First-principles data

Calculations on a nitrogen substitutional on oxygen complexed with a nitrogen substitutional on oxygen in α-quartz GeO2 (charge +1, spin 1/2, about C1 symmetry, nucleus: Ge with 3 O at 1.72 to 1.74 Å and 1 N at 1.95 Å, 1.95 Å from the atom with the most spin) with hybrid DFT (HSE06) (remark: the isotropic part lacks core polarization) yield an isotropic ⁷³Ge hyperfine coupling a of 9.58 MHz and an axial ⁷³Ge hyperfine coupling b (A∥ = a + 2b) of 0.45 MHz.
Calculations on magnesium at a substitutional site in diamond-cubic Ge (at the measured lattice, charge -1, spin 1/2, about Cs symmetry, nucleus: Ge with 4 Ge at 2.45 Å, 3.89 Å from the atom with the most spin) with DD-PBE0 on HSE06 geometries (remark: not fully relaxed; probably depends on the cell's size; sensitive to the k-mesh; the isotropic part lacks core polarization) yield an isotropic ⁷³Ge hyperfine coupling a of -2.28 MHz and an axial ⁷³Ge hyperfine coupling b (A∥ = a + 2b) of -1.56 MHz.